DFT results

r2SCAN gives Co6NiPt (No. 225) a largest atomic moment of 2.06 μB, a magnetisation of 1.61 T, a size of the spin polarisation at Fermi level of 61 % and a lead of parallel spins over the best other order of 134 meV per magnetic atom. r²SCAN+U gives Sr3MgCoO6 (R-3c) (remark: the magnetic order is undecided) a largest atomic moment of 3.10 μB, a magnetisation of 0.40 T and a lead of parallel spins over the best other order of 0.0 meV per magnetic atom. HSE06 gives gadolinium sesquisulfide (Gd2S3) (No. 62) a largest atomic moment of 6.99 μB, a magnetisation of 0.00 T and a lead of parallel spins over the best other order of -2 meV per magnetic atom. r2SCAN predicts that RbMnCrSe2 (No. 119) has a largest atomic moment of 4.01 μB, a magnetisation of 0.00 T and a lead of parallel spins over the best other order of -567.6 meV per magnetic atom.